First-principles data

Within PET-OMat-S (machine-learned potential), Sc2Ga3InN6 (R3) is found to have an arithmetic mean of the Voigt and Reuss shear moduli of 62.50 GPa, an aggregate Young's modulus Y (VRH) of 163.2 GPa, an elastic stiffness constant C11 of 230.7 GPa, an elastic stiffness constant C12 of 90.17 GPa, an elastic stiffness constant C13 of 93.83 GPa and an elastic stiffness constant C33 of 245.0 GPa.